DFT results

r2SCAN gives orthorhombic HfCrN (space group Cmmm, #65) ([100], [001] shear strain component = +3.38%) a magnetic moment of 0.56 μB/atom.
PBE predicts that orthorhombic TiHfSi4 (space group F222, #22) (at the lattice parameters of TiVSi4) has a nearest-neighbor distance averaged over all atoms of 2.499 Å and a Hf-site bond length averaged over the 10 nearest neighbours of 2.638 Å.
PBEsol gives cubic IrAg3N (space group Pm-3m, #221) a density of states within about 0.2 eV of the Fermi energy of 0.775 states/eV per atom.
r2SCAN gives tetragonal PbCaTi2O6 (space group P4/mmm, #123) a calculated E_gap of 2.33 eV.
PET-OMat-S (machine-learned potential) gives monoclinic GeMoS2Se2 (space group Cm, #8) (remark: doubtful: it includes the strain energy of another functional's geometry) a formation energy of -0.25 eV per atom.
PBEsol predicts that orthorhombic In3GaNSb3 (space group Amm2, #38) has a density of states within about 0.2 eV of the Fermi energy of 0.256 states/eV per atom.
rev-vdW-DF2 gives SnPbSeTe (space group R3m) (-3.6% uniaxial strain along [0001]) an E_strained − E_unstrained of 5.264 meV/atom and a uniaxial normal stress (compression negative) of -1.460 GPa.
r2SCAN predicts that thortveitite-type magnesium pyroarsenate (space group C2/m, #12) ([100] axis strained uniaxially by +2%) (remark: doubtful) has a hole effective mass (harmonic mean over directions) of 2.636 mₑ.
AM05 gives tetragonal Ga2TeS (space group P4/mmm, #123) (at a pressure of 2 GPa) a calculated E_gap of 0.00 eV.
MACE-MPA-0 (machine-learned potential) predicts that orthorhombic Zr2VRu3Si3 (space group Amm2, #38) has a lowest q = 0 optical phonon frequency ν_opt (minus sign if imaginary) of 112.0 cm^-1.
r2SCAN+rVV10 gives In4GeTe7 (space group P-3m1) a density ρ of 6.444 g/cc, a nearest-neighbor distance averaged over all atoms of 2.917 Å, a lattice parameter a of 4.254 Å, a c lattice constant of 23.44 Å and an In-site bond length averaged over the 6 nearest neighbours of 3.017 Å.
rev-vdW-DF2 gives tetragonal Ge3Si (space group P-4m2, #115) ([001] axis strained uniaxially by +2%) a cell volume per atom of 23.2 Å3/atom.
PBEsol predicts that tetragonal MgCdSn2P4 (space group I-4, #82) (+3% biaxial (001) strain at constant perpendicular cell length) has a hole effective mass (harmonic mean over directions) of 0.143 mₑ, an E_strained − E_unstrained of 17.61 meV/atom and a mean in-plane normal stress in the tension-positive convention of 3.618 GPa.
PBE0@PBE predicts that a 2D slab of InGaS2 has a calculated E_gap of 3.57 eV.
PBE+D3(BJ) gives trigonal Ga4TeSe3 (space group P3m1, #156) a hole effective mass (harmonic mean over directions) of 0.152 mₑ.
PBE predicts that trigonal La2YTi3O9 (space group P-3m1, #164) has a density ρ of 5.953 g/cc, a nearest-neighbor distance averaged over all atoms of 2.118 Å, a lattice parameter a of 5.568 Å, a c lattice constant of 6.798 Å and a Ti-site bond length averaged over the 6 nearest neighbours of 1.967 Å.
PBEsol predicts that cubic CsPbBr3 (space group Pm-3m) (+1.5% biaxial strain in the (001) plane, other dimensions held) has a conduction-band effective mass of 0.19 mₑ.
CHGNet 0.3.0 (machine-learned potential) predicts that orthorhombic AuCuSn2 (space group Pnnm, #58) ([001] axis strained uniaxially by +1%) has a cell volume per atom of 21.7 Å3/atom.
GFN1-xTB (tight binding) gives zinc-blende GeC (space group F-43m) (-2.25% biaxial strain in the (110) plane, other dimensions held) a conduction-band effective mass of 0.36 mₑ.
PBE predicts that IrCu5 (space group R-3m) (at 3 GPa) has a cell volume per atom of 13.0 Å3/atom.
PBE predicts that hexagonal Zr2MnP2 (space group P63/mmc, #194) has a formation energy of -1.03 eV per atom.
PBE predicts that rhombohedral ScAlN2 (space group R-3m, #166) ((10-10)-plane biaxial strain: +3.6%) (remark: doubtful) has a conduction-band effective mass of 0.42 mₑ.
r2SCAN gives tetragonal CsGeBrI2 (space group P4/mmm, #123) a formation energy of -1.14 eV per atom.
PBEsol predicts that orthorhombic Ti2V4TaNbSi8 (space group Amm2, #38) (-2.4% strain along [100], no Poisson relaxation) has a nearest-neighbor distance averaged over all atoms of 2.523 Å, a shortest center-to-vertex distance in the Ta coordination polyhedron of 2.593 Å and a maximum first-shell Ta–neighbour separation r_max of 2.997 Å.